Simulation summary

At the r2SCAN on r2SCAN+rVV10 geometries level, tellurium-doped 2H-MoS2 (P63/mmc) at a doping level of 3.7×10²⁰ atoms/cm³ (1% S-site substitution) (layered bulk, neutral dopants in a periodic supercell, undoped r2SCAN+rVV10 lattice parameters, without SOC) (remark: the same calculation in HSE06 missed its lab check) shows a computed bandgap shift upon doping, measured between the host-like band edges of -0.017 eV.
According to optB88-vdW//rev-vdW-DF2, the dissociation of adsorbed AlH(CH3)2 into adsorbed Al(CH3)2 and H on Al/Co-terminated CoAl(110) with 14.3 preadsorbed Al atoms per nm² (surface cell area 0.91 nm²) (remark: this method puts whole depositions too far uphill; it may split as it lands; an adsorbed state may be short-lived) has a reaction energy E_rxn, non-interacting separate adsorbates of 0.12 eV.
At the hybrid DFT (HSE06) level, the W interstitial in inverse spinel SnZn2O4 (P4122) (remark: the guest may have taken a host atom's site; this charge state isn't settled) shows a shortest W–O separation, defect charge +6 of 1.81 angstrom, a shortest W–O separation, defect charge +5 of 1.88 angstrom and a shortest W–O separation, defect charge +4 of 1.95 angstrom.
According to RPBE//r2SCAN+rVV10, the reaction MgCl2(PEt3)* + PEt3(g) → MgCl2(PEt3)2* at a top Mg atom (originally bonded to 5 O) on bare MgO(100) (1.41 nm² cell) (remark: not checked against measurements; a state may be metastable; crowded by its periodic images) has an energy of reaction for ligand uptake of 0.53 eV.
According to DFT (r2SCAN), the 15 non-hydroxyl O atoms (those within 4 Å of the defect) at interstitial H (charge -1; as a hydroxyl; nearest metals In at 2.5 Å, In at 2.5 Å, In at 2.6 Å, In at 2.8 Å and In at 3.2 Å) in amorphous indium-gallium oxide (3:1 In:Ga) (remark: not checked against measurements; a learned potential made the glass; metals trap two of the electrons, and in HSE06 such forms are almost never as stable as charge +1; includes a lasting rearrangement of the glass; without the cell's charged background, about 0.2 eV higher per unit of positive charge) has a mean initial-state O 1s core-level shift (CLS) in binding energy vs. the same atoms without the defect of -0.08 eV.
According to rev-vdW-DF2, the dissociation of adsorbed SiBr3CH3 into adsorbed SiBr2CH3 and adsorbed Br on the Si-terminated (021) surface of ZrSi2 (c < a < b setting) (remark: this method missed its lab check; the saddle is mainly another motion than the bond's breaking) has an activation energy from the adsorbed reactant of 0.17 eV and an Ea,app (from the gas-phase reactant) of -0.34 eV.
At the CCSD(T) with measured sublimation enthalpies and rev-vdW-DF2's formation energy of the solid level, the reaction ScCp2Cl(g) + 2 SiH4(g) → ScSi(s) + 2 CpH(g) + SiH3Cl(g) + 3/2 H2(g) shows a reaction enthalpy at 298 K of 1.89 eV.
According to DFT-PBEsol, the GaN(10-10)-supported Nb_2 cluster (bare support) (lowest-energy geometry found, no chemical reaction with the support) (remark: the same calculation in r2SCAN+rVV10 missed its lab check; rests on an intact structure that is metastable against reacting with the surface; the program warned about an electronic state) has an average energy per atom needed to remove all atoms of the cluster from the surface to vacuum as free atoms of 5.55 eV.